[Ge(C6H5O)(OH)3(H2O)](aq), trigonal bipyramidal, singlet, ligand bound by 1 phenolic O; ligand, in any protonation state: phenolate
functional: B3LYP-D4/C-PCM with 12 explicit outer waters
⟨r(Ge–O_phenolic)⟩: 1.886 Å
mean bond length ⟨Ge–OH⟩: 1.795 Å
average Ge–O distance to the coordinated water molecules: 2.058 Å
number of solute–outer water hydrogen bonds with the solute as donor: 5
count of accepted hydrogen bonds from outer-sphere water: 6